DFT results

Crystal, Case, Method, Remark, Result
an isolated pair of neutral Si and Lu atoms, "lowest electronic state found, head-on collision, by centre-of-mass energy", scalar-relativistic PBE0, not checked against measurements, distance of closest approach (at 1000 eV) 0.556 Å; distance of closest approach (at 3000 eV) 0.3872 Å
system of two uncharged Pd atoms in free space, "b = 0 trajectory on the lowest electronic state found, as a function of relative translational energy", scalar-relativistic Hartree-Fock, not checked against measurements, distance of closest approach (at 1000 eV) 0.699 Å; distance of closest approach (at 3000 eV) 0.502 Å
single gas-phase pair of neutral C and N atoms, "b = 0 trajectory on the lowest electronic state found, as a function of relative translational energy", scalar-relativistic Hartree-Fock, not checked against measurements, distance of closest approach (at 1000 eV) 0.2048 Å; distance of closest approach (at 3000 eV) 0.1088 Å
single gas-phase pair of neutral Si and Cs atoms, "b = 0 trajectory on the lowest electronic state found, as a function of relative translational energy", scalar-relativistic Hartree-Fock, not checked against measurements, distance of closest approach (at 1000 eV) 0.568 Å; distance of closest approach (at 3000 eV) 0.3797 Å
an isolated pair of neutral Kr and Zr atoms, "lowest electronic state found, head-on collision, by centre-of-mass energy", scalar-relativistic PBE0, not checked against measurements, distance of closest approach (at 1 eV) 2.372 Å; distance of closest approach (at 3 eV) 2.111 Å; distance of closest approach (at 10 eV) 1.794 Å; distance of closest approach (at 30 eV) 1.495 Å; distance of closest approach (at 100 eV) 1.175 Å; distance of closest approach (at 300 eV) 0.894 Å
an isolated pair of neutral P and Sb atoms, "lowest electronic state found, head-on collision, by centre-of-mass energy", scalar-relativistic r2SCAN, not checked against measurements, distance of closest approach (at 1000 eV) 0.565 Å
single gas-phase pair of neutral Li and Pt atoms, "b = 0 trajectory on the lowest electronic state found, as a function of relative translational energy", scalar-relativistic Hartree-Fock, not checked against measurements, distance of closest approach (at 300 eV) 0.540 Å; distance of closest approach (at 1000 eV) 0.3556 Å; distance of closest approach (at 3000 eV) 0.2225 Å
single gas-phase pair of neutral Na and Pd atoms, "b = 0 trajectory on the lowest electronic state found, as a function of relative translational energy", scalar-relativistic r2SCAN, not checked against measurements, distance of closest approach (at 1 eV) 1.838 Å; distance of closest approach (at 3 eV) 1.686 Å; distance of closest approach (at 10 eV) 1.454 Å; distance of closest approach (at 30 eV) 1.224 Å; distance of closest approach (at 100 eV) 0.960 Å; distance of closest approach (at 300 eV) 0.720 Å
single gas-phase pair of neutral F and Os atoms, "b = 0 trajectory on the lowest electronic state found, as a function of relative translational energy", scalar-relativistic MP2, "not checked against measurements; lacks spin-orbit coupling, which matters here", distance of closest approach (at 1 eV) 1.424 Å; distance of closest approach (at 3 eV) 1.378 Å; distance of closest approach (at 10 eV) 1.268 Å; distance of closest approach (at 30 eV) 1.110 Å; distance of closest approach (at 100 eV) 0.895 Å
an isolated pair of neutral C and Te atoms, "lowest electronic state found, head-on collision, by centre-of-mass energy", scalar-relativistic CCSD(T), not checked against measurements, distance of closest approach (at 1 eV) 1.468 Å; distance of closest approach (at 3 eV) 1.422 Å; distance of closest approach (at 10 eV) 1.311 Å; distance of closest approach (at 30 eV) 1.141 Å; distance of closest approach (at 100 eV) 0.885 Å; distance of closest approach (at 300 eV) 0.650 Å
an isolated pair of neutral Ba and Hf atoms, "lowest electronic state found, head-on collision, by centre-of-mass energy", scalar-relativistic CCSD(T), not checked against measurements, distance of closest approach (at 1000 eV) 0.752 Å
single gas-phase pair of neutral Mg and Sb atoms, "b = 0 trajectory on the lowest electronic state found, as a function of relative translational energy", scalar-relativistic CCSD(T), not checked against measurements, distance of closest approach (at 1000 eV) 0.527 Å
single gas-phase pair of neutral Cu and Tc atoms, "b = 0 trajectory on the lowest electronic state found, as a function of relative translational energy", scalar-relativistic ωB97M-V, not checked against measurements, distance of closest approach (at 1 eV) 1.862 Å; distance of closest approach (at 3 eV) 1.741 Å; distance of closest approach (at 10 eV) 1.534 Å; distance of closest approach (at 30 eV) 1.295 Å; distance of closest approach (at 100 eV) 1.037 Å; distance of closest approach (at 300 eV) 0.814 Å
single gas-phase pair of neutral Ti and Zr atoms, "b = 0 trajectory on the lowest electronic state found, as a function of relative translational energy", scalar-relativistic CCSD(T), "not checked against measurements; less sure, as one determinant describes the pair poorly", distance of closest approach (at 1 eV) 1.699 Å; distance of closest approach (at 3 eV) 1.626 Å
single gas-phase pair of neutral Sn and Re atoms, "b = 0 trajectory on the lowest electronic state found, as a function of relative translational energy", scalar-relativistic LDA, not checked against measurements, distance of closest approach (at 300 eV) 0.987 Å; distance of closest approach (at 1000 eV) 0.743 Å; distance of closest approach (at 3000 eV) 0.548 Å
single gas-phase pair of neutral O and Mn atoms, "b = 0 trajectory on the lowest electronic state found, as a function of relative translational energy", scalar-relativistic r2SCAN, not checked against measurements, distance of closest approach (at 1 eV) 1.240 Å; distance of closest approach (at 3 eV) 1.198 Å; distance of closest approach (at 10 eV) 1.094 Å; distance of closest approach (at 30 eV) 0.927 Å; distance of closest approach (at 100 eV) 0.721 Å; distance of closest approach (at 300 eV) 0.550 Å
single gas-phase pair of neutral Ar and Nb atoms, "b = 0 trajectory on the lowest electronic state found, as a function of relative translational energy", scalar-relativistic PBE0, not checked against measurements, distance of closest approach (at 1000 eV) 0.553 Å; distance of closest approach (at 3000 eV) 0.3785 Å
single gas-phase pair of neutral Be and Ag atoms, "b = 0 trajectory on the lowest electronic state found, as a function of relative translational energy", scalar-relativistic ωB97M-V, not checked against measurements, distance of closest approach (at 1000 eV) 0.3603 Å; distance of closest approach (at 3000 eV) 0.2233 Å
single gas-phase pair of neutral Y and Zr atoms, "b = 0 trajectory on the lowest electronic state found, as a function of relative translational energy", scalar-relativistic CCSD(T), not checked against measurements, distance of closest approach (at 1000 eV) 0.648 Å
an isolated pair of neutral Ru and Tl atoms, "lowest electronic state found, head-on collision, by centre-of-mass energy", scalar-relativistic ωB97M-V, "not checked against measurements; lacks spin-orbit coupling, which matters here", distance of closest approach (at 1 eV) 2.088 Å; distance of closest approach (at 3 eV) 1.974 Å; distance of closest approach (at 10 eV) 1.771 Å; distance of closest approach (at 30 eV) 1.534 Å; distance of closest approach (at 100 eV) 1.248 Å
single gas-phase pair of neutral Si and Sc atoms, "b = 0 trajectory on the lowest electronic state found, as a function of relative translational energy", scalar-relativistic PBE0, not checked against measurements, distance of closest approach (at 1 eV) 1.774 Å; distance of closest approach (at 3 eV) 1.659 Å; distance of closest approach (at 10 eV) 1.438 Å; distance of closest approach (at 30 eV) 1.198 Å; distance of closest approach (at 100 eV) 0.937 Å; distance of closest approach (at 300 eV) 0.668 Å
an isolated pair of neutral P and Rh atoms, "lowest electronic state found, head-on collision, by centre-of-mass energy", scalar-relativistic ωB97M-V, not checked against measurements, distance of closest approach (at 1 eV) 1.592 Å; distance of closest approach (at 3 eV) 1.532 Å; distance of closest approach (at 10 eV) 1.403 Å; distance of closest approach (at 30 eV) 1.226 Å; distance of closest approach (at 100 eV) 0.996 Å; distance of closest approach (at 300 eV) 0.777 Å
an isolated pair of neutral Mg and Re atoms, "lowest electronic state found, head-on collision, by centre-of-mass energy", scalar-relativistic r2SCAN, "not checked against measurements; lacks spin-orbit coupling, which matters here", distance of closest approach (at 1 eV) 2.124 Å; distance of closest approach (at 3 eV) 1.905 Å; distance of closest approach (at 10 eV) 1.592 Å; distance of closest approach (at 30 eV) 1.307 Å; distance of closest approach (at 100 eV) 1.020 Å
single gas-phase pair of neutral Lu and Bi atoms, "b = 0 trajectory on the lowest electronic state found, as a function of relative translational energy", scalar-relativistic Hartree-Fock, "not checked against measurements; lacks spin-orbit coupling, which matters here", distance of closest approach (at 1 eV) 2.388 Å; distance of closest approach (at 3 eV) 2.194 Å; distance of closest approach (at 10 eV) 1.920 Å; distance of closest approach (at 30 eV) 1.626 Å; distance of closest approach (at 100 eV) 1.304 Å